{"formula": "LiBaBiI5Cl", "sg": "P1", "xc": "DFT-HSE06", "remark": "doubtful: it includes the strain energy of another functional's geometry", "mixing energy relative to LiBaBiCl6 and LiBaBiI6 in the P312 structure [meV per atom]": 4.602}